Simulation summary

alpha-aluminum oxide [No. 167], substitutional carbon on the aluminum site (CAl), charge +3, C1 but nearly C3 symmetry, local vibrational mode: the highest of 3 by r²SCAN (remark: its lab check passed, but had no case like this) → harmonic wavenumber 1402 cm-1, harmonic wavenumber (¹³C in place of ¹²C at the defect's C) 1361 cm-1
Hf₀.₅Zr₀.₅O₂ in the antipolar Pbca structure with a cation-site Ge doping level of 6.25%, clamped to the polar phase's (111) plane at -1% biaxial strain, in its own lowest orientation, one quasi-random Hf15Zr15Ge2O64 cell by GGA-PBEsol (remark: not checked against measurements) → shortest edge of the pseudocubic cell 4.990 Å, middle edge of the pseudocubic cell 5.030 Å, longest edge of the pseudocubic cell 5.213 Å